Calculated properties

formula	symmetry	case	functional	result
CoV	Pm-3m	-	HSE06	electronic DOS in a window of about ±0.2 eV centered on the Fermi energy 0.181 states/eV per atom; electron spin polarization in an energy window around EF 46.73 %; maximum atom-resolved spin moment 1.724 μB
Hf2PdAs4	P-4m2	+1.5% shear strain between [110] and [001]	r2SCAN	electronic DOS in a window of about ±0.2 eV centered on the Fermi energy 0.341 states/eV per atom; strain energy Es 0.773 meV/atom; shear stress 0.891 GPa